Computed values

crystal & symmetry & system & method & remark & result & experiment \\
\hline
Rb$_{2}$LiAuH$_{6}$ & I4/mmm & +0.5% uniaxial strain parallel to [100] & DFT (PBEsol) & doubtful & hole mass (harmonic mean over directions) 0.765 m_e & - \\
GaAl4N2P3 & I-4m2 & +0.5% uniaxial strain along [001] & TM & - & volume 15.6 Å³ per atom & - \\
Ni$_{6}$CuAgGa$_{4}$ & I4/mmm & +3% biaxial strain parallel to (100) & HSE06 hybrid DFT & - & volume 12.6 Å³ per atom & - \\
Pb$_{3}$HgS$_{4}$ & P4/mmm & - & DFT (PBEsol) & - & volume 24.4 Å³ per atom & - \\
C12H12N2Te2 & P-1 & - & HSE06+D3(BJ) & - & calculated band gap 2.17 eV & - \\
body-centered cubic Y & - & at a pressure of 2 GPa & r2SCAN meta-GGA & - & elastic constant C44 19.51 GPa; Poisson's ratio (Hill average) 0.423 & Y (P63/mmc) at ambient pressure: Poisson's ratio 0.243 (298 K) \\
SrCdGeSe4 & Ama2 & - & PET-OMat-S (machine-learned potential) & - & shear modulus (Hill average) 14.04 GPa; Young's modulus (Hill average) 36.15 GPa; Poisson's ratio (Hill average) 0.288; longitudinal speed of sound in a polycrystal 3.139 km/s; transverse speed of sound in a polycrystal 1.714 km/s; elastic Debye temperature 184.8 K & - \\
Fe$_{6}$Al$_{5}$Ge & Cmmm & - & PET-OMat-S (machine-learned potential) & - & formation energy -0.30 eV per atom & - \\
HfZr$_{2}$Pt$_{4}$Bi$_{4}$ & C2 & - & DFT (PBEsol) & - & volume 24.1 Å³ per atom & - \\
CHF$_{3}$ & P6$_{3}$ & at a pressure of 3 GPa & HSE06+D3 & doubtful & hole mass (harmonic mean over directions) 7.465 m_e & - \\
Ti$_{3}$CoPd$_{2}$Ge$_{3}$ & Amm2 & - & DFT (PBEsol) & - & calculated band gap 0.00 eV & - \\
BaCu$_{2}$TiS$_{4}$ & I222 & - & HSE06 hybrid DFT & - & electron effective mass 1.05 electron masses & - \\
Bi$_{2}$In$_{2}$Sb$_{2}$S$_{9}$ & C2/m & - & DFT-LDA & doubtful: it includes the strain energy of another functional's geometry & formation energy -0.53 eV per atom & - \\
Nb$_{7}$Ru & Im$\bar{3}$m & +4.5% strain along the [001] axis, no transverse cell relaxation & r2SCAN meta-GGA & - & density of states within about 0.2 eV of the Fermi level 1.107 states/eV per atom; energy relative to the unstrained cell 29.31 meV/atom; uniaxial stress, positive in tension 11.75 GPa & - \\
Mn$_{2}$CoPt$_{2}$Fe$_{3}$ & Amm2 & - & PET-OMat-S (machine-learned potential) & - & volume 13.3 Å³ per atom & - \\
wurtzite MgTe & - & - & HSE06 hybrid DFT & - & electron effective mass 0.18 electron masses & - \\